Computed values

Q: What does r2SCAN meta-GGA give for Au₈PtNi (space group P4/m, tetragonal)?
A: The max. Γ phonon freq. (computed cell) is 156.7 cm^-1 and the mixing enthalpy with respect to I4/m PtAu₄ and I4/m NiAu₄ is -1.934 meV per atom.

Q: What does r2SCAN+D3(BJ) give for Mg₂SO (space group Cmmm, orthorhombic)?
A: The max. Γ phonon freq. (computed cell) is 557.8 cm^-1 and the mixing enthalpy with respect to P42/mnm MgS and P42/mnm MgO is 71.17 meV per atom.

Q: What does HSE06 hybrid DFT give for Rh₃K₃TeSe₅ (space group Cm, monoclinic)?
A: The max. Γ phonon freq. (computed cell) is 243.1 cm^-1 and the mixing enthalpy with respect to R3̄m KRhSe₂ and R3̄m KRhTe₂ is 12.67 meV per atom.

Q: What does r2SCAN meta-GGA give for Zn₇MgS₄O₄ (space group Cm, monoclinic)?
A: The max. Γ phonon freq. (computed cell) is 559.1 cm^-1 and the mixing enthalpy with respect to P3m1 MgZn₇O₈ and P3m1 MgZn₇S₈ is 74.82 meV per atom.

Task: estimate the DFT (PBEsol) result for Cs4AuCl3 (space group Pm-3m).
Answer: max. Γ phonon freq. (computed cell) 102.5 cm^-1, polycrystalline Poisson's ratio ν (Hill average) 0.298, speed of sound (longitudinal, polycrystalline) 2.304 km s⁻¹, aggregate shear-wave velocity VS 1.236 km s⁻¹ and θD from elastic constants 118.3 K

Task: estimate the MACE-MPA-0 (machine-learned potential) result for rhombohedral lanthanum cobaltite.
Answer: max. Γ phonon freq. (computed cell) 363.0 cm^-1

Q: What does vdW-DF2 give for PoSe2 (space group C2/m)?
A: The max. Γ phonon freq. (computed cell) is 170.0 cm^-1.

Q: What does r2SCAN meta-GGA give for Sn₃Mg₂O₈ (space group C2/m, monoclinic)?
A: The max. Γ phonon freq. (computed cell) is 683.5 cm^-1.